First-principles data

In₃Al₂N₄As (112̄0) surface in No. 160, 5.3 Å slab / DFT-r2SCAN / ionization energy 5.06 eV
ScBi₂SbSe₆, two-dimensional (2D) nanosheet / DFT-HSE06 (remark: doubtful) / ionization energy 6.09 eV
SrLaAgSe₃ (100) surface in No. 11, 15.3 Å slab / mBEEF / ionization energy 5.63 eV
AsP₃ in No. 6, two-dimensional (2D) nanosheet, layer number N = 1 / DFT-r2SCAN (remark: doubtful) / ionization energy 6.01 eV
BaV₂O₆ (010) surface in No. 12, 5.6 Å slab / DFT-HSE06 / ionization energy 8.17 eV
BaAgSbSe₃ (010) surface in No. 11, 8.5 Å slab / DFT-PBEsol / ionization energy 4.40 eV
Hg₂SeTe (100) surface in No. 115, 11.2 Å slab / DFT-r2SCAN / ionization energy 5.18 eV
ZnInAsSe (112̄0) surface in No. 160, 16.7 Å slab / DFT-r2SCAN / ionization energy 5.36 eV
GeTe2 in C2/c, (001) surface, 17.2 Å film / DFT-HSE06 (remark: doubtful: this k-mesh is coarse for a metal) / ionization energy 5.69 eV
Sn₂Mo₂S₅Se₃ in No. 8, two-dimensional (2D) nanosheet, layer number N = 1 / r2SCAN+D3(BJ) (remark: doubtful) / ionization energy 5.63 eV
Sb₂OS₂ (100) surface in No. 36, 7.7 Å slab / DFT-PBEsol (remark: doubtful: the cells may differ in a second way, such as a distortion that only some of them made, so their differences needn't come from the stated change) / ionization energy 5.09 eV
RbMgSbBr6 in P312, (11-20) surface, 10.6 Å film / SOGGA / ionization energy 6.44 eV
SrAgCrTe₃ (010) surface in No. 11, 8.4 Å slab / DFT-r2SCAN / ionization energy 4.67 eV
PdTl₂F₆ (101̄1) surface in No. 164, 10.4 Å slab / HISS / ionization energy 9.08 eV
CdGa2HfO6 in P-3m1, (11-20) surface, 3.4 Å film / DFT-HSE06 / ionization energy 7.60 eV
Ra₂TeH₂, (101)-oriented slab, ~8 Å thick, indexed on the ordered crystal's axes, outermost H replaced by I / HSE12s / ionization energy 4.55 eV
Ag₂GeS₂Se (100) surface in No. 36, 5.9 Å slab / r2SCAN+D3(BJ) / ionization energy 5.84 eV
InGaNAs (112̄0) surface in No. 156, 5.6 Å slab / DFT-r2SCAN / ionization energy 5.33 eV
SrZnO₂ (101̄0) surface in No. 152, 6.5 Å slab / DFT-r2SCAN / ionization energy 4.41 eV
InGa3P2As2 in Cm, (010) surface, 10.0 Å film / DFT-r2SCAN / ionization energy 5.33 eV
In₃GaAs₄ (112̄0) surface in No. 156, 6.3 Å slab / DFT-r2SCAN / ionization energy 5.46 eV
YSc₂In₂N₅ (110) surface in No. 139, 9.3 Å slab / DFT-r2SCAN / ionization energy 3.89 eV
AlB₂N₃, oxygen-for-nitrogen substitution in a sheet, 16.7% O doping / DFT-r2SCAN (remark: doubtful) / ionization energy 4.10 eV
Cs2TiClBr5 in I4mm, (100) surface, 3.7 Å film / DFT-HSE06 / ionization energy 7.03 eV
CaMg2S3 in P-3m1, (10-10) surface, 9.8 Å film / N12 / ionization energy 4.12 eV
LiTl₂TiCl₆, (101̄0)-oriented slab, thickness ≈ 12 Å, indices referred to the ordered cell / DFT-HSE06 / ionization energy 5.80 eV
CaI₂ in No. 166, two-dimensional (2D) nanosheet, 4-layer / HSEsol / ionization energy 7.34 eV
KTiPSe₅ (110) surface in No. 12, 13.5 Å slab / HISS / ionization energy 6.47 eV
SnS₂ in No. 166, two-dimensional (2D) nanosheet, 3-layer / DFT (LDA) / ionization energy 6.95 eV [expt.: SnS2 (P-3m1): ionisation energy 6.44 eV (single crystal, 300 K, slight surface contamination, possible band bending, XPS)]
tetragonal HfO₂ (100) surface, 7.1 Å slab / optB88-vdW (remark: doubtful: the cells may differ in a second way, such as a distortion that only some of them made, so their differences needn't come from the stated change) / ionization energy 6.34 eV
InAsS₃, two-dimensional (2D) nanosheet / DFT-PBEsol / ionization energy 5.78 eV
La2S3 in C2/m, (010) surface, 6.3 Å film / DFT-r2SCAN / ionization energy 5.04 eV